Calculations on tetragonal C16 Nb15 Tc1 (I4mm, no. 107) with DFT (r2SCAN) yield a compression modulus of 284 GPa.
With r²SCAN+U, we obtain for monoclinic Ag2 O7 V2 (C2/c, no. 15) a compression modulus of 56 GPa.
With r²SCAN+rVV10, we obtain for orthorhombic Al4 Se3 Zn1 (Pmn2_1, no. 31) a compression modulus of 49 GPa.
Calculations on rhombohedral F3 La8 O10 (R-3m, no. 166) with DFT (r2SCAN) yield a compression modulus of 106 GPa.
Calculations on hexagonal Co3 Ru1 (P-6m2, no. 187) with DFT (r2SCAN) yield a compression modulus of 241 GPa.
With DFT (r2SCAN), we obtain for Heusler HoPd2Sn a compression modulus of 123 GPa.
With DFT (r2SCAN), we obtain for rhombohedral Ga1 Tb2 Tc3 (R-3m, no. 166) a compression modulus of 152 GPa.
With DFT (r2SCAN), we obtain for tetragonal Cs1 Ge2 Ir4 La1 Si2 (P4mm, no. 99) a compression modulus of 59 GPa.
With DFT (r2SCAN), we obtain for TiWCo2Ge2 (I-42d) a compression modulus of 198 GPa.
With DFT (r2SCAN), we obtain for AgNiO2 (P1) a compression modulus of 92 GPa.
With r²SCAN+rVV10, we obtain for monoclinic Dy1 P2 Se6 Tl1 (P2_1, no. 4) a compression modulus of 30 GPa.
Calculations on tetragonal B1 Ca1 Ir1 (P4_2/mmc, no. 131) with DFT (PBEsol) yield a compression modulus of 101 GPa.